Simulation summary

| crystal | symmetry | case | functional | result |
|---|---|---|---|---|
| cubic MgZrRhZn | F-43m | Sn_Mg, 1 in 8 | PBEsol | substitutional energy -0.56 eV |
| orthorhombic LaCu4In | Cmmm | - | PBEsol | electronic DOS in a window of about ±0.4 eV centered on the Fermi energy 0.543 states/eV per atom |